First-principles data

At the DFT-PBEsol level, the (10-10) surface plane of NiPt (space group R-3m, No. 166) (3.8 Å film) shows a density of states within about 0.2 eV of the Fermi energy of 1.798 states/eV per atom, a spin polarization around the Fermi energy of -51.27 % and a largest single-site spin moment (m_max) of 0.906 μ_B. At the DFT-PBEsol level, the (11-20) surface of ZnSiSb2 (space group R3m) (8.5 Å film) (remark: doubtful) shows a density of states within about 0.2 eV of the Fermi energy of 0.142 states/eV per atom. At the LDA (VWN) level, a two-dimensional crystal of SiTe2 (space group P-3m1, No. 164) (3 layers) shows a density of states within about 0.2 eV of the Fermi energy of 0.487 states/eV per atom. According to DFT-PBEsol, the (10-11) surface plane of GeP3 (space group R-3m, No. 166) (15.4 Å film) has a density of states within about 0.2 eV of the Fermi energy of 0.210 states/eV per atom. According to DFT-PBE, the (001) surface plane of ordered W0.5Mo0.5Si2 (space group I41/amd, No. 141) (11.7 Å film) has a density of states within about 0.2 eV of the Fermi energy of 0.384 states/eV per atom. According to DFT-PBEsol, the (100) surface plane of HfZrN (space group Cmmm, No. 65) (11.2 Å film) has a density of states within about 0.2 eV of the Fermi energy of 0.701 states/eV per atom. According to DFT-PBEsol, the (001) surface of In (space group Cmce) (5.1 Å film) (remark: doubtful) has a density of states within about 0.2 eV of the Fermi energy of 0.531 states/eV per atom. At the DFT (LDA) level, PbSnGeTe4 (space group R3m) shows a density of states within about 0.2 eV of the Fermi energy of 0.569 states/eV per atom.